1. CsVI₃ in P6₃/mmc, (101̄0) facet, 6.9 Å thick film: HSE06 (remark: not the ground state) mean nearest-neighbour (NN) spacing 3.064 Å, distance between the top and bottom atomic planes of the slab 4.502 Å, minimum nearest-neighbour distance 2.852 Å
2. Ir₄Ni₅ in I4/mmm: r2SCAN+rVV10 density of states within about 0.2 eV of the Fermi energy 1.451 states/eV per atom
3. ZrAuIn in P63/mmc, neutral Zr-on-Au antisite, 36-atom cell, from the pure elements: r2SCAN defect formation enthalpy ΔHf 1.7 eV
4. Ba₃Pd₂Cu₂ in C2/m, (010) facet, 4.4 Å thick film: PBEsol γ_surf 0.6 J/m2
5. beta′-MoO3 in P21/c, Lu substituting for Mo (site 1 of 2), 1 in 8: vdW-DF2 (remark: doubtful: it includes the strain energy of another functional's geometry) substitution energy 1.6 eV
6. Sc₄Pt₂CuZn in R3̄m, (112̄0) facet, 11.5 Å thick film: r2SCAN work function 3.7 eV
7. CrRu5Si4 in P4/mmm, neutral Ru vacancy (site 3 of 3), 40-atom cell, from the pure elements: r2SCAN (remark: not the ground state) defect formation enthalpy ΔHf 2.5 eV
8. La₂AlSi in Amm2, neutral Al self-interstitial, 48-atom host supercell: LDA density of states within about 0.4 eV of the Fermi energy 0.809 states/eV per atom
9. AgAuAl₂O₄ in P6̄m2, (112̄0) facet, 5.8 Å thick film: r2SCAN computed bandgap 1.0 eV
10. CoPt in P4/nmm, (001) surface, 14.4 Å film: HSE06 work function 5.5 eV
11. MgScRhPd, (110)-oriented film, ≈11 Å thick, Mg → Cd substitution at the outermost Mg sites: PBEsol mean nearest-neighbour (NN) spacing 2.672 Å, vertical height h between the lowest and highest atoms 9.479 Å, dNN between a substituted site and the rest of the film 2.767 Å
12. BaFeN₃ in C2/m: PBEsol (remark: without LO-TO splitting) highest Γ-point phonon frequency 1830 1/cm
13. Zr₂MnIr₂CuAl₂ in P4̄m2, Ag atom occupying an Ir lattice site (site 1 of 2), 1 in every 8 substituted: r2SCAN (remark: doubtful: the average over energy may be far from the value at the Fermi level itself, and can even change the other way) density of states within about 0.4 eV of the Fermi energy 0.434 states/eV per atom
14. CoMnS₃ in P2₁/m, (010) facet, 8.2 Å thick film: r2SCAN (remark: doubtful) γ_surf 0.9 J/m2
15. Co₃Ga₄ in R3̄m, (0001) facet, 12.8 Å thick film: r2SCAN work function 4.8 eV
16. Cs₄BeAs₂ in R3̄m: HSE06 E_f -0.5 eV/atom
17. PbCd₃Se₂TeS in Fmm2: PET-OMat-S (machine-learned potential) volume per atom 33 Å³/atom
18. Mg₃Zn₃S₂Te₄ in P1, Cu atom occupying a Mg lattice site (next to 2 S and 2 Te), 1 in every 9 substituted: PET-OMat-S (machine-learned potential) substitution energy 2.1 eV
19. MnFe₆Ga₆ in Immm, neutral Fe vacancy (site 2 of 2), 26-atom simulation cell, with respect to the elemental phases: r2SCAN+rVV10 (remark: doubtful: it includes the strain energy of another functional's geometry) defect formation enthalpy ΔHf 1.9 eV
20. ZnP₂ in Pna2₁, (100) facet, 13.8 Å thick film: r2SCAN+D3(BJ) γ_surf 0.8 J/m2
21. Rb₃NiO₂ in P4₂/mnm, (100) facet, 12.5 Å thick film: r2SCAN computed bandgap 0.0 eV
22. Rb6Ag6SbSe17 in C2: SOGGA11 maximum spin magnetic moment on a single atom 0.186 μ_B
23. chalcopyrite-type ZnSiP₂, Fe atom occupying a Si lattice site, 1 in every 8 substituted: r2SCAN substitution energy 2.0 eV
24. GaAl₄P₂As₃ in R3m, Cd atom occupying a Ga lattice site, 1 in every 4 substituted: r2SCAN+D3(BJ) (remark: doubtful: the moment doesn't fit the electron count, so bands are partly filled on this k-mesh) cell spin magnetic moment 0.556 μ_B, maximum spin magnetic moment on a single atom 0.092 μ_B